Computed values

CH2CC* → CHCC* + H* on Hf/N-terminated HfN(100) was studied in r2SCAN+rVV10//rev-vdW-DF2 (remark: not checked against measurements), where its energy of reaction with all species adsorbed separately equals 0.14 eV.
The etch step (*As)2(*AsH)GaCl → the surface without it + GaCl(g) (GaCl leaving; once the site has reacted with 1 HCl) on clean GaAs(110) surface (computational cell spanning 1.35 nm² in the surface plane) was studied in RPBE//r2SCAN+rVV10 (remark: not checked against measurements), where its reaction energy ΔE with the products at infinite separation equals 1.47 eV and its desorption energy E_des of the volatile product equals 0.45 eV.
Within rev-vdW-DF2, the reaction AlI2* → AlI* + I* on Al-terminated D023-ZrAl3(110) (remark: this method puts whole depositions too far uphill) is found to have an energy of reaction with all species adsorbed separately of 0.06 eV.
the reaction AlH2(dmap)* → AlH2* + dmap* on Al/Cu-terminated θ-CuAl2(101) (dmap: 1-dimethylamino-2-propoxide) was studied in rev-vdW-DF2 (remark: this method puts whole depositions too far uphill; a bond is so stretched that an adsorbate may be little more than its pieces), where its energy of reaction with all species adsorbed separately equals 0.34 eV.
Within r2SCAN+rVV10//rev-vdW-DF2, the reaction Rh(Cp)* + O* → Rh* + cyclo[CH(O)CHCHCHCH]* on Rh(100) (remark: this method puts whole depositions too far uphill) is found to have an energy of reaction with all species adsorbed separately of 0.34 eV.
The reaction Ge2H5* + H* → GeH2* + GeH4(g) (elimination from an adsorbed fragment; the group's GeH3 leaves with the other site's H, and its Ge atom bonds to that site) at two bonded surface atoms (Ge-Ge2H5 and Ge-H) on otherwise H-covered Si(110) (1.25 nm² cell) was studied in rev-vdW-DF2//r2SCAN+rVV10 (remark: not checked against measurements), where its reaction energy ΔE with the products at infinite separation equals 1.66 eV, its reaction energy excluding product desorption equals 1.49 eV and its E_des of the gas-phase product equals 0.17 eV.
the reaction Mo(cyclo[C(CH2)CHCHCHCHCH])(PhMe)* → Mo(PhMe)* + cyclo[C(CH2)CHCHCHCHCH]* on Mo(110) precovered with 9.1 O per nm² (1.75 nm² of surface per periodic cell) was studied in rev-vdW-DF2 (remark: this method puts whole depositions too far uphill), where its energy of reaction with all species adsorbed separately equals -0.86 eV.
loss of one H atom from adsorbed CH3CHCH2N(CH3)CH3 to the surface, forming CH3N(CH3)CH2CHCH2* and H*, on Al-terminated Ni2Al3(10-11) was studied in rev-vdW-DF2 (remark: not checked against measurements), where its energy of reaction with all species adsorbed separately equals -0.17 eV.
the reaction CoCl2* + Si* → CoCl* + SiCl* on Co/Si-terminated CoSi(100) precovered with 13.7 Si per nm² (1.17 nm² of surface per periodic cell) was studied in rev-vdW-DF2 (remark: this method puts whole depositions too far uphill; it may split as it lands; the surface itself rearranges; the layer rearranges into a higher form than its reference, and a lower one may exist), where its energy of reaction with all species adsorbed separately equals -0.91 eV.
the surface reaction CH2CNCH2* → CH2NCCH* + H* over η2-CuAl(001) (Al/Cu termination, b < c < a setting) was studied in rev-vdW-DF2 (remark: not checked against measurements), where its energy of reaction with all species adsorbed separately equals 0.44 eV.
the reaction AlH3Cl* + RuCl3* → RuHCl3* + AlH2Cl* on Al/Ru-terminated RuAl(110) was studied in rev-vdW-DF2 (remark: this method puts whole depositions too far uphill), where its energy of reaction with all species adsorbed separately equals -1.23 eV.
The etch step (*Si)SiF3 + Br(g) → *Si• + SiBrF3(g) (Br• breaking the last Si-Si back bond; once the site has reacted with 2 F2) on Si(100) 2×1 with both atoms of every dimer bearing one F (simulation cell with a 1.18 nm² cross-section parallel to the surface) was studied in rev-vdW-DF2//r2SCAN+rVV10 (remark: not checked against measurements; its electronic state is in doubt; without the halogen atom's spin-orbit coupling), where its reaction energy with products still adsorbed, relative to the separated reactants equals -2.14 eV.
the reaction SiH3CH3* → CH3* + SiH3* on Si-terminated MnP-type RhSi(011) (axes b < a < c) precovered with 12.6 Si per nm² (1.58 nm² cell) was studied in optB88-vdW//rev-vdW-DF2 (remark: not checked against measurements; the search may have missed a lower arrangement of the layer), where its energy of reaction with all species adsorbed separately equals -0.74 eV.
the reaction CH3CH* → CH2CH* + H* on Si/Ti-terminated C54-TiSi2(131) (axes a < b < c) was studied in r2SCAN+rVV10//rev-vdW-DF2 (remark: not checked against measurements), where its energy of reaction with all species adsorbed separately equals 0.27 eV.
the Ti(CH3)Cl3 + SiI3 → Ti(CH3)Cl2 + SiClI3 reaction with all species adsorbed on Si/Ti-terminated Ti5Si3(0001) was studied in optB88-vdW//rev-vdW-DF2 (remark: this method puts whole depositions too far uphill; the program warned about an electronic state; an adsorbed state has a lower form, perhaps behind a barrier; a pose with a barely broken bond is lower), where its energy of reaction with all species adsorbed separately equals 1.52 eV.
the reaction Ni(CH2CHCH2)* → Ni* + CH2CHCH2* on Al-terminated NiAl(100) was studied in optB88-vdW//rev-vdW-DF2 (remark: this method puts whole depositions too far uphill), where its energy of reaction with all species adsorbed separately equals -0.21 eV.
The reaction O-H* + O-SiF3* → (O)2SiF2* + HF (later ligand exchange; following O-H* + SiF4 → O-SiF3* + HF; the grafted Si is bonded to one O of the surface) on amorphous SiO2 surface with an OH density of 4.1 nm⁻² (cell cross-section 1.45 nm² parallel to the surface) was studied in ωB97M-V//r2SCAN+rVV10 with a CCSD(T) cluster correction (remark: not checked against measurements; one patch of a glass that a learned potential made), where its reaction energy with products at infinite separation equals 0.72 eV, its energy change of reaction up to the adsorbed products equals 0.38 eV and its desorption energy of the gas-phase product equals 0.34 eV.
the reaction Ta(CH3)3Cl* → Ta(CH3)2Cl* + CH3* on Al-terminated Al3Ta(110) precovered with 2.9 C2H5 per nm² (1.4 nm² cell) was studied in RPBE//rev-vdW-DF2 (remark: this method puts whole depositions too far uphill), where its energy of reaction with all species adsorbed separately equals -0.18 eV.
The reaction Ge-Se + H2S → Ge-SH + H-Se of one molecule with one Ge-Se bond in a-GeSe2 (for one representative 2.36 Å Ge–Se bond, attacked Ge coordinated by 4 Se, leaving Se by 2 Ge, Ge–Se–Ge angle 102°) was studied in rev-vdW-DF2 on r2SCAN+rVV10 geometries (remark: the same calculation in r2SCAN+rVV10 missed its lab check on reaction energies; a learned potential made the glass), where its energy change on reaction, starting from the free gas and the gas-free glass (negative when favoured) equals 0.51 eV.
Within RPBE//rev-vdW-DF2, the reaction CCHCHCHCC* → CCHCHCHC* + C* on Si-terminated TiSi(210) (axes b < c < a) (remark: not checked against measurements; the surface itself rearranges) is found to have an energy of reaction with all species adsorbed separately of 0.79 eV.
Within RPBE//rev-vdW-DF2, the surface reaction CHCHCCHCH2CHC_ads → CCHCH2CHCCHC_ads + H_ads on single-crystal Pt(111) (remark: not checked against measurements) is found to have an energy of reaction with all species adsorbed separately of 0.31 eV.
Within RPBE//rev-vdW-DF2, the decomposition of adsorbed SiF2I2 to adsorbed SiFI2 and adsorbed F on silicon-terminated HfSi(210) (indexed with b < c < a) (remark: not checked against measurements; an adsorbate has partly split) is found to have an energy of reaction with all species adsorbed separately of -1.06 eV.
Within RPBE//r2SCAN+rVV10, the etch step (*Sb)2GaF → the surface without it + GaF(g) (GaF leaving; once the site has reacted with 1 HF) on clean GaSb(110) (simulation cell with a 1.58 nm² cross-section parallel to the surface) (remark: not checked against measurements; it's only for a move to another site) is found to have a ΔE to the adsorbed final state, prior to desorption of 0.29 eV.
The etch step *Zn + *SH + HCl(g) → *Zn-Cl + H2S(g) (HCl turning SH into H2S; once the site has reacted with 1 HCl) on bare zinc-blende ZnS(110) (simulation cell with a 1.22 nm² cross-section parallel to the surface) was studied in RPBE//r2SCAN+rVV10 (remark: not checked against measurements; other bonds change too), where its reaction energy from the separated reactants to the separated products, at the best site found equals -0.13 eV.